First-principles data

We ran HSE on vacant O site near the boundary between non-crystalline HfO2 and non-crystalline Al2O3 (distance to interface 2 = 0.5 Å, in a-Al2O3, nearest neighbors 2 × Al, 1 × Hf) (remark: one site in one model; a metastable level; the glass itself may hold the carrier; this method missed its lab check; includes rebonding) and found that its vertical charge transition level above the VBM of amorphous HfO2 (charge -1 → -2) is 5.69 eV, its lattice relaxation energy following the vertical -1 → -2 transition is 0.80 eV, its vertical charge transition level above the VBM of amorphous HfO2 (charge -2 → -1) is 3.98 eV, its lattice relaxation energy following the vertical -2 → -1 transition is 0.91 eV and its ΔQ (-1/-2) is 6.9 amu^½ Å.